Simulation summary

rev-vdW-DF2 gives OH on F-precovered Ir(211) (12.8 F/nm²) (1.09 nm² cell) (remark: the layer rearranges into a higher form than its reference, and a lower one may exist) a minimum bond length from adsorbed-species oxygen to surface iridium of 2.03 angstrom and an O–H bond length in the adsorbate of 1.03 angstrom.